Calculated properties

- tetragonal ordered W0.5Mo0.5Co (P4/mmm, no. 123): PBEsol (remark: without LO-TO splitting) highest optical phonon frequency at Γ 267 cm^-1
- monoclinic Ti3V2N4 (C2/m, no. 12), at 16 GPa: PBEsol density of states within about 0.2 eV of the Fermi energy 0.262 states/eV per atom